DFT results

An oxygen interstitial paired with phosphorus at the silicon position in alpha-quartz SiO$_2$ [P3$_2$21, #154] (charge +1, C1 symmetry) was studied in HSE06 at r²SCAN's lattice, where its average distance between the defect P atom and 4 neighboring O atoms equals 1.532 Å and its O-O bond distance at the defect site equals 1.430 Å.